Ca6InZn (I4/mmm) by r2SCAN => free-carrier plasma energy without interband screening 3.37 eV, smallest eigenvalue of the unscreened plasma frequency tensor 2.89 eV, lowest plasmon frequency 9.57 eV, plasmonic figure of merit −ε′/ε″ at 633 nm 2.0, solar energy absorption of an opaque layer 28 %, VLT (10 nm film) 61 %
Ag2BiInS4 (Pmn2_1) by r²SCAN + SOC => energy separation of the spin-split valence bands 0.00 meV, valence-band spin-splitting coefficient α 0.06 eV Å, spin-orbit-induced spin splitting in the conduction band 32 meV
Ac2H8Pu (Immm) by r2SCAN => per-atom electron population of the occupied Ac(6d) states 1.8, band center ε_6d − E_VBM of occupied Ac states -4.54 eV, per-atom electron population of the occupied Ac(5f) states 0.4, band center ε_5f − E_VBM of occupied Ac states -3.72 eV, per-atom electron population of the occupied Pu(6d) states 1.9, band center ε_6d − E_VBM of occupied Pu states -4.38 eV
Ba2CaZn6 (P6/mmm) by r2SCAN => closest Zn–Zn contact distance 2.54 Å, NN Ca–Zn separation 3.37 Å, NN Ba–Zn separation 3.46 Å